First-principles data

Pt5HgP (P4/mmm), +3.6% biaxial strain in the (001) plane, other dimensions held by SevenNet-l3i5 (machine-learned potential) => strain energy Es 52.02 meV atom⁻¹, mean in-plane stress (negative in compression) 12.77 GPa
ordered Mg0.75Zn0.25O (Pm-3m), -4.5% uniaxial strain along [111] by PBE => strain energy Es 18.63 meV atom⁻¹, uniaxial stress (tension positive) -13.14 GPa
MnFeBr4, two-dimensional crystal, +2% uniaxial strain in its plane, at right angles to a shortest lattice vector by MACE-MPA-0 (machine-learned potential) => strain energy Es 1.391 meV atom⁻¹, uniaxial stress as force per unit width (positive for tension) 0.516 N/m
ordered Si0.25Ge0.75O2 (C2), -2.4% biaxial strain in the (010) plane by PET-MAD-S 1.6 (machine-learned potential) => strain energy Es 2.335 meV atom⁻¹, mean in-plane stress (negative in compression) -1.102 GPa
ordered Sn0.5Ge0.5Se0.5Te0.5 (Amm2), -1.5% biaxial strain in the (001) plane by PBEsol => strain energy Es 6.309 meV atom⁻¹, mean in-plane stress (negative in compression) -2.551 GPa
TiOHCl (Pmm2), +1.6% biaxial strain in the (001) plane by LDA (remark: doubtful) => strain energy Es 4.514 meV atom⁻¹, mean in-plane stress (negative in compression) 3.920 GPa
Ge2Sb2S5 (Cm), +2% biaxial strain in the (001) plane by MACE-MPA-0 (machine-learned potential) => strain energy Es -1.747 meV atom⁻¹, mean in-plane stress (negative in compression) 0.454 GPa
CdO (F-43m), -1.5% biaxial strain in the (001) plane by LDA => strain energy Es 0.753 meV atom⁻¹, mean in-plane stress (negative in compression) -0.542 GPa
CsI (Fm-3m), +3% biaxial strain in the (001) plane by LAK => strain energy Es 9.084 meV atom⁻¹, mean in-plane stress (negative in compression) 0.789 GPa
HfZrTaNb2N5 (Imm2), +3.6% shear strain between [001] and [100] by PET-OMat-S (machine-learned potential) => strain energy Es 8.897 meV atom⁻¹, σ_shear 6.979 GPa
Li6O2ClBr (P4/mmm), +3.6% uniaxial strain along [001], other dimensions held by MACE-MPA-0 (machine-learned potential) => strain energy Es 4.316 meV atom⁻¹, uniaxial stress (tension positive) 2.893 GPa
Na3VO4 (I-42m), +2.4% biaxial strain in the (001) plane by PBEsol => strain energy Es 2.341 meV atom⁻¹, mean in-plane stress (negative in compression) 1.086 GPa